According to rev-vdW-DF2, the band of the symmetric Mo-C stretch of C bonded to three Mo and O (one mode per cell) at the reacting site after the step W(CO)6 → W(CO)5* + CO* on uncovered (110) face of molybdenum (1.1 nm² per periodic cell) (remark: such values missed their lab check in r2SCAN+rVV10; the product may have lower forms) has a vibrational frequency in the harmonic approximation of 515 cm-1.
According to HSE06 at r²SCAN's lattice, a defect pair of interstitial C and a substitutional Sn impurity in cubic diamond (C) (charge -1, Cs symmetry, local vibrational mode: the 2nd highest of 5 found about its light atoms) (remark: the defect has a further local mode, which wasn't calculated) has a vibrational frequency in the harmonic approximation of 1660 cm-1.
According to PBEsol, the band of the antisymmetric C-H stretch of CH3 bonded to Ga (4 modes per cell) at the reacting site after the step GaMe3 → GaMe2* + Me* on uncovered (111) face of iridium (1.0 nm² per periodic cell) (remark: such values missed their lab check in r2SCAN+rVV10; the product may have lower forms) has an intensity-weighted harmonic frequency ΣI_iω_i/ΣI_i of 3053 cm-1.
According to r2SCAN, a defect pair of substitutional N on the O site and substitutional Mg on the Al site in alpha-Al<sub>2</sub>O<sub>3</sub> in #167 (charge +1, C1 symmetry, local vibrational mode: the only one, mainly a stretch of O-N) (remark: its lab check passed, but had no case like this; may lie within the host's longitudinal optical band) has a vibrational frequency in the harmonic approximation of 889 cm-1 and an ω<sub>harm</sub> (²⁶Mg substituted for ²⁴Mg at the defect Mg) of 888 cm-1.
According to PBEsol, the band of the rock of SiH3 bonded to Si (mixed with the motion of the slab's own bonds; 4 modes per cell) at the reacting site after the step Si2H6(g) → SiH3* + SiH3* (at the two atoms of one dimer (bare Si and bare Si)) on otherwise H-terminated Si<sub>0.75</sub>Ge<sub>0.25</sub>(001)-(2×1) (2.4 nm² per periodic cell) (remark: the product may have lower forms) has an intensity-weighted harmonic frequency ΣI_iω_i/ΣI_i of 490 cm-1.
According to r²SCAN+rVV10, the band of the symmetric C-H stretch of CH3 bonded to C (one mode per cell) at the reacting site before the step O-H* + O-ZnEt* → (O)2Zn* + C2H6 (earlier: ZnEt2 binds at O-H and loses Et as C2H6) on a-InGaZnO<sub>4</sub> with 6.9 surface OH sites per nm² (1.2 nm² per periodic cell) (remark: such values missed their lab check in r2SCAN+rVV10; one small patch, and a learned potential made the glass) has a vibrational frequency in the harmonic approximation of 2990 cm-1, an anharmonic wavenumber estimated from a Morse potential of 2857 cm-1 and an ω<sub>harm</sub> (D in place of H) of 2148 cm-1.
According to PBEsol at r²SCAN's lattice, interstitial Si in 3C-SiC in F-43m (3C polytype, charge 0, C2v symmetry, local vibrational mode: the 3rd highest of 4, mostly of atoms other than the defect's Si, in a phonon gap) (remark: its lab check passed, but had no case like this) has a vibrational frequency in the harmonic approximation of 680 cm-1.
At the rev-vdW-DF2 level, the band of the skeletal bend at CH bonded to two C and Hf (mixed with the bend of CH bonded to two C and Hf; skeletal bend at Hf bonded to 10 C, Cl and O; the higher in wavenumber of 2 such; 4 modes per cell) at the reacting site before the step O-Hf(C5H5)2Cl* + H2O → O-Hf(C5H5)2(OH)* + HCl (earlier: HfCp2Cl2 binds at O-H and loses Cl as HCl) on SiO<sub>2</sub>(101) (α-cristobalite, 4.9 single silanols/nm²) (1.6 nm² per periodic cell) (remark: such values missed their lab check in r2SCAN+rVV10) shows an intensity-weighted harmonic frequency ΣI_iω_i/ΣI_i of 834 cm-1.